We ran harmonic transition-state theory on rev-vdW-DF2 on the reaction Ru(CH2CHCHCH2)(PhEt)* → Ru(PhEt)* + CH2CHCHCH2* on Ru(0001) precovered with 0.6 PhEt per nm² (1.59 nm² cell, PhEt: ethylbenzene) (remark: this method missed its lab check on clean surfaces' barriers; a bond is so stretched that an adsorbate may be little more than its pieces; the barrier may be far too high, as the path may not begin at the reactant's lowest pose; DFT didn't follow the whole path; may be too fast, as any rise to the separated fragments isn't counted) and found that its log10 of the forward rate constant in s⁻¹ (200 °C) is 4.8, its log10 of the forward rate constant in s⁻¹ (300 °C) is 6.2 and its log10 of the forward rate constant in s⁻¹ (400 °C) is 7.3.